Calculated properties

FeUB4 (space group Pbam) / r2SCAN+rVV10 / crystallographic density D_x: 9.82 g cm⁻³ / decomposition energy ΔE_d (compound minus competing phases): -10 meV atom⁻¹ / atomization energy per atom: 6.52 eV/atom / N(E_F): 0.52 per eV per atom